Task: estimate the r²SCAN+rVV10 result for a cluster of 6 Ni atoms on the bare GaN(10-10) surface (lowest-energy isomer identified, without surface reaction) (remark: this method missed its lab check; the program warned about an electronic state; the flat form isn't level).
Answer: ΔE for detaching one adatom to infinite separation on the surface 1.30 eV

Q: What does PBEsol give for a 5-atom magnesium nucleus on the surface of monolayer MoSe$_2$ (lowest-energy isomer identified, without surface reaction) (remark: the same calculation in r2SCAN+rVV10 missed its lab check; a larger cell may hold a lower, longer shape)?
A: The ΔE for detaching one adatom to infinite separation on the surface is 0.70 eV.

Task: estimate the PBEsol result for a 4-atom Rh cluster on bare monoclinic WO3(001) (lowest form found, unreacted with the surface) (remark: the same calculation in r2SCAN+rVV10 missed its lab check; an atom lies within the surface).
Answer: ΔE for detaching one adatom to infinite separation on the surface 1.13 eV

Q: What does r²SCAN+rVV10 give for a 5-atom Nb cluster on monolayer 1T-HfS2 (lowest form found, unreacted with the surface) (remark: this method missed its lab check; rests on an intact structure that is metastable against reacting with the surface)?
A: The ΔE for detaching one adatom to infinite separation on the surface is 0.51 eV.

Q: What does RPBE give for a 6-atom Al cluster on bare TaC(100) (lowest form found, unreacted with the surface) (remark: the same calculation in r2SCAN+rVV10 missed its lab check; a larger cell may hold a lower, longer shape)?
A: The ΔE for detaching one adatom to infinite separation on the surface is 0.38 eV.

Q: What does PBEsol give for a 5-atom Fe cluster on bare β-Si$_3$N$_4$(0001) (lowest-energy isomer identified, without surface reaction) (remark: the same calculation in r2SCAN+rVV10 missed its lab check; an atom lies within the surface; the surface is metastable, as it has a lower form)?
A: The ΔE for detaching one adatom to infinite separation on the surface is -1.11 eV.

Task: estimate the PBEsol result for a 4-atom nickel cluster supported on the bare (10-10) surface of wurtzite ZnO (lowest-energy isomer identified, without surface reaction) (remark: the same calculation in r2SCAN+rVV10 missed its lab check; the intact adatom is only metastable; rests on an intact structure that is metastable against reacting with the surface; the flat form isn't level).
Answer: ΔE for detaching one adatom to infinite separation on the surface 1.00 eV

Task: estimate the RPBE result for a cluster of 5 Mn atoms on the bare RuAl(110) surface (lowest-energy isomer identified, without surface reaction) (remark: the same calculation in r2SCAN+rVV10 missed its lab check; a larger cell may hold a lower, longer shape).
Answer: ΔE for detaching one adatom to infinite separation on the surface 0.36 eV

Task: estimate the r²SCAN+rVV10 result for a 6-atom Sn cluster on Si(111), with one H on each top Si atom (lowest form found, unreacted with the surface) (remark: this method missed its lab check; the intact adatom is only metastable; rests on an intact structure that is metastable against reacting with the surface).
Answer: ΔE for detaching one adatom to infinite separation on the surface 2.82 eV